DFT results

- Mn2SSe2, sheet, two layers, turned 180°, Se over S: DFT (r2SCAN) work function Φ 5.68 eV
- NiTe (nickel(II) telluride), 2D form: DFT (r2SCAN) (remark: doubtful) work function Φ 4.76 eV
- CoSe (cobalt(II) selenide), 2D form, bilayer, parallel stacking, Se above a hollow site: optB86b-vdW work function Φ 4.52 eV